Computed values

[PBEsol] Al4NiPtCu2 (P4/mmm, no. 123): incompressibility = 162 GPa
[HSE06] Ag2Rh4Sc2B (I4/mmm, no. 139): incompressibility = 166 GPa
[MACE-MPA-0 (machine-learned potential)] RhAuGeSeS3 (C2/m, no. 12): incompressibility = 85 GPa
[MACE-MPA-0 (machine-learned potential)] Ni4PdCo2 (R-3m, no. 166): incompressibility = 204 GPa
[PET-OMat-S (machine-learned potential)] CoV2MnMo2 (C2/m, no. 12): incompressibility = 219 GPa
[PET-OMAD-S+D3(BJ) (machine-learned potential)] In2SeS (Imm2, no. 44): incompressibility = 36 GPa
[PBEsol] NiAg2Sr2O2Se2 (I4/mmm, no. 139): incompressibility = 75 GPa
[PET-OMat-S (machine-learned potential)] Ir4Co4RhTi3 (P2/m, no. 10): incompressibility = 228 GPa
[PBEsol] NbW2Mo (Immm): incompressibility = 277 GPa
[r²SCAN] AlAgSTe (Cc, no. 9): incompressibility = 56 GPa
[BEEF-vdW] Tl4SrBaS4 (P2/m, no. 10): incompressibility = 12 GPa
[PET-OMAD-S (machine-learned potential)] Pt6AgAu3Cu4 (P1): incompressibility = 195 GPa
[PET-MAD-S 1.6 (machine-learned potential)] WTa2ZrC4 (I-4m2, no. 119): incompressibility = 271 GPa
[r²SCAN] SnSrBaGeN4 (I-4, no. 82): incompressibility = 101 GPa
[rVV10] TaHf2Se6 (C2/m, no. 12): incompressibility = 37 GPa
[SevenNet-0 (machine-learned potential)] AlCoTi (Cmcm, no. 63): incompressibility = 162 GPa